Computed values

Within r2SCAN+rVV10, rhombohedral GdSbTe3 (R3m, #160) is found to have a r2SCAN BTE mean free path Λ50 at 50% thermal conductivity accumulation at 300 K of 29.9 nm and a four-phonon contribution to the total scattering rate of heat-carrying phonons at 300 K (BTE, r2SCAN) of 7.0 %.

Within the Boltzmann equation for a metal (on r2SCAN's electron-phonon coupling, with PBEsol's spin-orbit correction), hexagonal Hf2CdN (P63/mmc, #194) is found to have an electron MFP at 300 K (r²SCAN, incl. SOC correction if any) of 7.6 nm, a resistivity due to electron-phonon scattering at 300 K of 24.91 μΩ-cm, a r2SCAN square-wire resistivity ρ (w = 8 nm, T = 300 K, any SOC correction included) of 35.1 μΩ-cm, an electron transport relaxation time τtr at 300 K (Drude model, r2SCAN, incl. any SOC correction) of 12.3 fs, a resistivity anisotropy ρ_max/ρ_min (r2SCAN, with any spin-orbit correction) of 2.03 and a minimum over directions of the phonon-limited resistivity ρ at 300 K (r2SCAN, with SOC correction if any) of 20.69 μΩ-cm.

Within r2SCAN+rVV10, orthorhombic La2InSi2 (Pbam, #55) is found to have a D_calc of 5.89 g/cc, a signed distance to the hull of all other phases (positive above) of -18 meV/atom, an atomisation energy per atom of 4.93 eV/atom and a N(EF) of 0.35 per eV per atom.

rhombohedral V7W (R-3m, #166) was studied in r2SCAN meta-GGA, where its mean atomic volume equals 13.7 Å3/atom.